DFT results

According to binary-encounter-Bethe (BEB) theory on Hartree-Fock orbitals with an ωB97M-V threshold, gaseous Mo(PMe3)2 (name: bis(trimethylphosphine)molybdenum) (remark: not checked against measurements; Hartree-Fock's electronic state may differ from DFT's) has a σ_ion (total, electron impact, 50 eV) of 31.8 Å², a σ_ion (total, electron impact, 70 eV) of 32.3 Å², a σ_ion (total, electron impact, 100 eV) of 30.6 Å², a σ_ion (total, electron impact, 200 eV) of 23.4 Å², a σ_ion (total, electron impact, 500 eV) of 13.4 Å² and a σ_ion (total, electron impact, 1000 eV) of 8.02 Å².

At the binary-encounter-Bethe (BEB) theory on Hartree-Fock orbitals with an ωB97M-V threshold level, gaseous GaMe(NiPr2) (name: (diisopropylamido)(methyl)gallium) (remark: not checked against measurements) shows a σ_ion (total, electron impact, 50 eV) of 22.5 Å², a σ_ion (total, electron impact, 70 eV) of 24.0 Å², a σ_ion (total, electron impact, 100 eV) of 23.4 Å², a σ_ion (total, electron impact, 200 eV) of 18.7 Å², a σ_ion (total, electron impact, 500 eV) of 11.1 Å² and a σ_ion (total, electron impact, 1000 eV) of 6.83 Å².

According to binary-encounter-Bethe (BEB) theory on Hartree-Fock orbitals with an ωB97M-V threshold, gaseous TaCl3(OtBu) (name: (tert-butoxo)trichlorotantalum) (remark: not checked against measurements; Hartree-Fock's electronic state may differ from DFT's) has a σ_ion (total, electron impact, 50 eV) of 22.4 Å², a σ_ion (total, electron impact, 70 eV) of 24.0 Å², a σ_ion (total, electron impact, 100 eV) of 23.5 Å², a σ_ion (total, electron impact, 200 eV) of 18.8 Å², a σ_ion (total, electron impact, 500 eV) of 11.1 Å² and a σ_ion (total, electron impact, 1000 eV) of 6.72 Å².

According to binary-encounter-Bethe (BEB) theory on Hartree-Fock orbitals with an ωB97M-V threshold, gaseous ZrMeCl (name: chloro(methyl)zirconium) (remark: not checked against measurements; its ionization threshold is unsure; Hartree-Fock's electronic state may differ from DFT's; a ground state's spin is unsure) has a σ_ion (total, electron impact, 50 eV) of 11.4 Å², a σ_ion (total, electron impact, 70 eV) of 11.6 Å², a σ_ion (total, electron impact, 100 eV) of 11.0 Å², a σ_ion (total, electron impact, 200 eV) of 8.43 Å², a σ_ion (total, electron impact, 500 eV) of 4.82 Å² and a σ_ion (total, electron impact, 1000 eV) of 2.90 Å².

At the binary-encounter-Bethe (BEB) theory on Hartree-Fock orbitals with an ωB97M-V threshold level, gaseous Ir(EtCp)2 (name: bis(ethylcyclopentadienyl)iridium) (remark: not checked against measurements; Hartree-Fock's electronic state may differ from DFT's) shows a σ_ion (total, electron impact, 50 eV) of 37.1 Å², a σ_ion (total, electron impact, 70 eV) of 39.0 Å², a σ_ion (total, electron impact, 100 eV) of 37.9 Å², a σ_ion (total, electron impact, 200 eV) of 30.0 Å², a σ_ion (total, electron impact, 500 eV) of 17.6 Å² and a σ_ion (total, electron impact, 1000 eV) of 10.7 Å².

At the binary-encounter-Bethe (BEB) theory on Hartree-Fock orbitals with an ωB97M-V threshold level, gaseous HfH2 (name: hafnium dihydride) (remark: not checked against measurements; Hartree-Fock's electronic state may differ from DFT's; spin-contaminated) shows a σ_ion (total, electron impact, 50 eV) of 7.00 Å², a σ_ion (total, electron impact, 70 eV) of 6.79 Å², a σ_ion (total, electron impact, 100 eV) of 6.19 Å², a σ_ion (total, electron impact, 200 eV) of 4.54 Å², a σ_ion (total, electron impact, 500 eV) of 2.53 Å² and a σ_ion (total, electron impact, 1000 eV) of 1.51 Å².

According to binary-encounter-Bethe (BEB) theory on Hartree-Fock orbitals with an ωB97M-V threshold, gaseous SiMe2(SH) (name: dimethyl(sulfanyl)silicon) (remark: not checked against measurements) has a σ_ion (total, electron impact, 50 eV) of 13.0 Å², a σ_ion (total, electron impact, 70 eV) of 13.3 Å², a σ_ion (total, electron impact, 100 eV) of 12.6 Å², a σ_ion (total, electron impact, 200 eV) of 9.52 Å², a σ_ion (total, electron impact, 500 eV) of 5.38 Å² and a σ_ion (total, electron impact, 1000 eV) of 3.21 Å².

At the binary-encounter-Bethe (BEB) theory on Hartree-Fock orbitals with an ωB97M-V threshold level, gaseous Ru(C2Me2)(CO)4 (name: (2-butyne)tetracarbonylruthenium) (remark: not checked against measurements; Hartree-Fock's electronic state may differ from DFT's) shows a σ_ion (total, electron impact, 50 eV) of 21.9 Å², a σ_ion (total, electron impact, 70 eV) of 24.0 Å², a σ_ion (total, electron impact, 100 eV) of 24.1 Å², a σ_ion (total, electron impact, 200 eV) of 20.1 Å², a σ_ion (total, electron impact, 500 eV) of 12.3 Å² and a σ_ion (total, electron impact, 1000 eV) of 7.60 Å².

At the binary-encounter-Bethe (BEB) theory on Hartree-Fock orbitals with an ωB97M-V threshold level, gaseous HfMeCl2 (name: dichloro(methyl)hafnium) (remark: not checked against measurements; Hartree-Fock's electronic state may differ from DFT's) shows a σ_ion (total, electron impact, 50 eV) of 12.9 Å², a σ_ion (total, electron impact, 70 eV) of 13.4 Å², a σ_ion (total, electron impact, 100 eV) of 12.9 Å², a σ_ion (total, electron impact, 200 eV) of 10.0 Å², a σ_ion (total, electron impact, 500 eV) of 5.76 Å² and a σ_ion (total, electron impact, 1000 eV) of 3.47 Å².

According to binary-encounter-Bethe (BEB) theory on Hartree-Fock orbitals with an ωB97M-V threshold, gaseous Rh(iPr-amd)(CO) (name: carbonyl(N,N'-diisopropylacetamidinato)rhodium) (remark: not checked against measurements; Hartree-Fock's electronic state may differ from DFT's) has a σ_ion (total, electron impact, 50 eV) of 30.0 Å², a σ_ion (total, electron impact, 70 eV) of 32.3 Å², a σ_ion (total, electron impact, 100 eV) of 32.0 Å², a σ_ion (total, electron impact, 200 eV) of 26.0 Å², a σ_ion (total, electron impact, 500 eV) of 15.5 Å² and a σ_ion (total, electron impact, 1000 eV) of 9.49 Å².

At the binary-encounter-Bethe (BEB) theory on Hartree-Fock orbitals with an ωB97M-V threshold level, gaseous Co2(CO)8 (name: dicobalt octacarbonyl) (remark: not checked against measurements; its ionization threshold is unsure; Hartree-Fock's electronic state may differ from DFT's) shows a σ_ion (total, electron impact, 50 eV) of 20.0 Å², a σ_ion (total, electron impact, 70 eV) of 23.3 Å², a σ_ion (total, electron impact, 100 eV) of 24.8 Å², a σ_ion (total, electron impact, 200 eV) of 22.5 Å², a σ_ion (total, electron impact, 500 eV) of 14.8 Å² and a σ_ion (total, electron impact, 1000 eV) of 9.47 Å².

At the binary-encounter-Bethe (BEB) theory on Hartree-Fock orbitals with an ωB97M-V threshold level, gaseous Ru(PhEt) (name: (ethylbenzene)ruthenium) (remark: not checked against measurements; Hartree-Fock's electronic state may differ from DFT's) shows a σ_ion (total, electron impact, 50 eV) of 24.2 Å², a σ_ion (total, electron impact, 70 eV) of 25.4 Å², a σ_ion (total, electron impact, 100 eV) of 24.6 Å², a σ_ion (total, electron impact, 200 eV) of 19.5 Å², a σ_ion (total, electron impact, 500 eV) of 11.5 Å² and a σ_ion (total, electron impact, 1000 eV) of 6.96 Å².

According to binary-encounter-Bethe (BEB) theory on Hartree-Fock orbitals with an ωB97M-V threshold, gaseous Ru(acac)2(CO) (name: bis(acetylacetonato)(carbonyl)ruthenium) (remark: not checked against measurements; Hartree-Fock's electronic state may differ from DFT's) has a σ_ion (total, electron impact, 50 eV) of 31.6 Å², a σ_ion (total, electron impact, 70 eV) of 34.6 Å², a σ_ion (total, electron impact, 100 eV) of 34.7 Å², a σ_ion (total, electron impact, 200 eV) of 28.8 Å², a σ_ion (total, electron impact, 500 eV) of 17.5 Å² and a σ_ion (total, electron impact, 1000 eV) of 10.8 Å².

According to binary-encounter-Bethe (BEB) theory on Hartree-Fock orbitals with an ωB97M-V threshold, gaseous Co(NH2)(chd) (name: amido(1,3-cyclohexadiene)cobalt) (remark: not checked against measurements; its ionization threshold is unsure; Hartree-Fock's electronic state may differ from DFT's; a ground state's spin is unsure) has a σ_ion (total, electron impact, 50 eV) of 17.4 Å², a σ_ion (total, electron impact, 70 eV) of 18.7 Å², a σ_ion (total, electron impact, 100 eV) of 18.6 Å², a σ_ion (total, electron impact, 200 eV) of 15.3 Å², a σ_ion (total, electron impact, 500 eV) of 9.35 Å² and a σ_ion (total, electron impact, 1000 eV) of 5.78 Å².

At the binary-encounter-Bethe (BEB) theory on Hartree-Fock orbitals with an ωB97M-V threshold level, gaseous Mo(PH3) (name: (phosphine)molybdenum) (remark: not checked against measurements; Hartree-Fock's electronic state may differ from DFT's; a species has a lower, rearranged form) shows a σ_ion (total, electron impact, 50 eV) of 11.5 Å², a σ_ion (total, electron impact, 70 eV) of 11.4 Å², a σ_ion (total, electron impact, 100 eV) of 10.6 Å², a σ_ion (total, electron impact, 200 eV) of 7.94 Å², a σ_ion (total, electron impact, 500 eV) of 4.50 Å² and a σ_ion (total, electron impact, 1000 eV) of 2.69 Å².

According to binary-encounter-Bethe (BEB) theory on Hartree-Fock orbitals with an ωB97M-V threshold, gaseous MoMe (name: methylmolybdenum) (remark: not checked against measurements; Hartree-Fock's electronic state may differ from DFT's) has a σ_ion (total, electron impact, 50 eV) of 9.27 Å², a σ_ion (total, electron impact, 70 eV) of 9.41 Å², a σ_ion (total, electron impact, 100 eV) of 8.93 Å², a σ_ion (total, electron impact, 200 eV) of 6.91 Å², a σ_ion (total, electron impact, 500 eV) of 4.00 Å² and a σ_ion (total, electron impact, 1000 eV) of 2.41 Å².